Density: theory against experiment

SeO3 (P-421c). Calculations give 3.607 g/cm³ with r2SCAN+D3(BJ). Experiment gives 3.44 g/cm³.

ScVO2(SeO3)2 (P21/c). Calculations give 4.02 g/cm³ with r2SCAN+rVV10, 3.54 g/cm³ with DFT-HSE06 and 3.6 g/cm³ with DFT-r2SCAN. In the lab it is 3.647 g/cm³ (β, calculated from X-ray cell).

monoclinic ZrO2 (P21/c). Calculations give 5.864 g/cm³ with DFT-PBEsol, 5.78 g/cm³ with r2SCAN+U, 5.81 g/cm³ with r2SCANh, 5.83 g/cm³ with PBE0, 5.826 g/cm³ with DFT-HSE06, 6.003 g/cm³ with DFT (LDA), 5.78 g/cm³ with DFT-r2SCAN and 5.673 g/cm³ with DFT-PBE. Experiment gives 5.82 g/cm³ (monoclinic).

Rh5Si3 (Pbam). Calculations give 9.41 g/cm³ with DFT-r2SCAN and 9.56 g/cm³ with DFT-PBEsol. Measurements give 9.47 g/cm³ (Rh5Ge3 type) and 9.562 g/cm³ (X-ray).

LuSi (Cmcm). Calculations give 8.42 g/cm³ with DFT-PBE, 8.5 g/cm³ with DFT-r2SCAN and 8.97 g/cm³ with DFT (LDA). Measurements give 8.461 g/cm³ (X-ray).

Y3Sc2Ga3O12 (Ia-3d). Calculations give 5.18 g/cm³ with DFT-r2SCAN, 5.24 g/cm³ with DFT-PBEsol and 5.19 g/cm³ with DFT-HSE06. Experiment gives 5.2 g/cm³ (garnet).

wurtz-kesterite Ag2ZnSiS4. Calculations give 4.29 g/cm³ with DFT-HSE06, 4.42 g/cm³ with r2SCAN+rVV10, 4.497 g/cm³ with DFT-PBEsol, 4.25 g/cm³ with DFT-PBE, 4.47 g/cm³ with HSEsol, 4.36 g/cm³ with DFT-r2SCAN and 4.35 g/cm³ with r2SCANh. Experiment gives 4.366 g/cm³ (monoclinic, calculated from X-ray cell).

BaTi4O9 (Pmmn). Calculations give 4.48 g/cm³ with r2SCAN+U, 4.54 g/cm³ with r2SCANh, 4.5 g/cm³ with DFT-r2SCAN, 4.54 g/cm³ with r2SCAN+rVV10 and 4.53 g/cm³ with DFT-HSE06. Experiment gives 4.6 g/cm³ (pycnometric).